First-principles data

Within r2SCAN ΔSCF on r2SCAN+rVV10 geometries, a surface W atom (bonded to 10 W, and to O and C of the adsorbate; level with the adsorbate-free surface's top heavy atom; one of 3 alike) beside the adsorbed product of the step Mo(CO)6 → Mo(CO)5* + CO* on bare W(110) surface (θ = 0.88 nm⁻²) (remark: its lab check passed, but had no case like this; the product may have lower forms) is found to have a W 4f7/2 binding energy (referenced to the Fermi level, calibrated to one measured line) of 31.44 eV, a binding energy offset of the tungsten 4f7/2 photoemission peak from the substrate's own peak of 0.05 eV, an initial-state W 4f7/2 chemical shift referenced to the substrate signal of 0.14 eV and a final-state contribution to the W 4f7/2 core-level shift relative to the substrate peak of -0.09 eV.